Simulation summary

## MoSe2, sheet, two layers, turned 180°, Se over a hollow
PBE+D3(BJ) results
EA: 3.90 eV

## Sb2SeTe2, two-dimensional structure
DFT-PBEsol results
remark: doubtful
EA: 4.14 eV

## ScSbTe3, two-dimensional structure
DFT-HSE06 results
remark: doubtful
EA: 3.43 eV

## SnSSe, sheet, two layers, parallel, Se over Se
PBEsol+D3(BJ)+SOC results
remark: doubtful
EA: 5.58 eV

## molybdenum(IV) telluride (MoTe2), two-dimensional structure, two layers, turned 180°, Te over Mo
DFT (LDA) results
EA: 4.05 eV

## ordered InSe0.5S0.5, two-dimensional structure, two layers, turned 180°, Se over a hollow
DFT (LDA) results
remark: doubtful
EA: 5.22 eV

## GeSc2Se2Te2, two-dimensional structure, two layers, turned 180°, Se over Te
rev-vdW-DF2 results
remark: doubtful
EA: 5.37 eV

## PtSe2, sheet, two layers, turned 180°, Se over Se
DFT-HSE06 results
EA: 4.40 eV

## MoS2, sheet, two layers, turned 180°, S over a hollow
rev-vdW-DF2 results
EA: 4.38 eV

## indium(II) telluride (InTe), two-dimensional structure, two layers, turned 180°, Te over Te
DFT-r2SCAN results
EA: 3.79 eV

## Zn2PBr, two-dimensional structure, two layers, turned 180°, Br over Zn
revPBE+D3(BJ) results
remark: doubtful
EA: 3.77 eV

## SnSiCS, sheet, two layers, parallel, Sn over Sn
HSE03 results
remark: doubtful
EA: 3.43 eV

## indium(II) sulfide (InS), two-dimensional structure
PBE+D3(BJ) results
EA: 4.50 eV

## MoSSe, sheet, two layers, parallel, Se over S
DFT-PBEsol results
remark: doubtful
EA: 5.10 eV

## BiAsSe2Te, two-dimensional structure, two layers, parallel, Te over Se
DFT-r2SCAN results
remark: doubtful
EA: 5.27 eV

## plumbous iodide (PbI2), two-dimensional structure, two layers, parallel, I over I
revPBE+D3 results
EA: 3.69 eV